First-principles data

[ωB97M-V/C-PCM//B3LYP-D4] the aqueous cleavage of the In-N bond of In(OH)2(H2O)-NH2 (a cluster model of InN) by acid hydrolysis with H3O⁺, 3 further explicit waters, etchant at 1 mol/L, hydrolysis (remark: this method missed its lab check; the change with temperature is unreliable; the metal has fewer neighbors than in many solids, so may react far more easily than its film; the metal may hold too few waters; ωB97M-V's barriers on metals are below measured ones): log10 of the Eyring rate constant per bond (s⁻¹) at 80 °C and 1 M etchant = 6.0, log10 of the Eyring rate constant per bond (s⁻¹) at 160 °C and 1 M etchant = 7.4
[DFT-r2SCAN] ordered Mg0.5Zn0.5Ag (Fm-3m) (remark: not checked against measurements): electron-phonon mass enhancement parameter λ = 0.320, transport electron-phonon coupling constant λ_tr = 0.329, ω_log = 10.6 meV
[ωB97M-V/C-PCM//B3LYP-D4] cleavage by aqueous H3PO4 of the Si–N bond of Si(OH)2-NH in cyclic Si(OH)2NH(SiH2NH)3, a cluster model for silicon nitride, 3 extra explicit H2O, [etchant] = 1 M, associative pathway (remark: this method missed its lab check; the change with temperature is unreliable; ωB97M-V's Si-N barriers are far below those from measured etch rates): log10 of the Eyring rate constant per bond (s⁻¹) at 80 °C and 1 M etchant = 5.5, log10 of the Eyring rate constant per bond (s⁻¹) at 160 °C and 1 M etchant = 4.8
[r2SCAN+rVV10] trisilylamine adsorbed on Si(100)-(2×1), with one Cl on each dimer atom, associative (non-dissociative) adsorption at 0.85 nm⁻²: E_def,surf = 0.00 eV, molecular deformation energy on adsorption = 0.01 eV, ΔE_int of the deformed adsorbate and slab = -0.34 eV, non-local van der Waals contribution to the adsorption energy = -0.25 eV
[rev-vdW-DF2] CH* → C* + H* on Mo(110) (remark: this method missed its lab check): reaction barrier measured from the adsorbed reactant = 1.11 eV
[DFT-r2SCAN] gallium oxide (Ga2O3) (C2/m), β-gallia-type structure, axes b < c < a, β = 104°, in hydrostatic tension: negative pressure −P at an average linear strain of 0.8% = 4.14 GPa, negative pressure −P at an average linear strain of 2% = 9.55 GPa, negative pressure −P at an average linear strain of 3% = 13.4 GPa
[r2SCAN+rVV10] amorphous Si3N4, surface groups: 4.3 NH2/nm² + 4.3 NH/nm², reaction N-H* + MoCl5 → N-MoCl4* + HCl at a full inhibitor layer of CF3COOH (bound by CF3COOH + NH2* → C2O2F3* + NH3; 3.4 per nm²), lateral cell area: 1.16 nm² (remark: not checked against measurements; its edge-sharing tetrahedra may be unusually reactive; one patch of a glass that a learned potential made; the slab has a lower form): ΔE_TS (vs. separated reactants) = 1.35 eV, activation energy E_a referenced to the adsorbed state = 2.05 eV, ΔE‡ shift of the TS level by the inhibitor (inhibited − uninhibited, best site on each) = 2.35 eV, reaction energy from the separated reactants to the adsorbed products = -0.38 eV, ΔE_rxn (separated reactants → separated products) = -0.15 eV
[HISS] wurtzite GaN (P63mc), Ir on Ga's site, net spin 2 μB at charge 0 and 3 μB at charge -1 (remark: this method missed its lab check): (0/-) defect level above the top of the valence band = 2.82 eV, (0/-) defect level below the bottom of the conduction band = 1.24 eV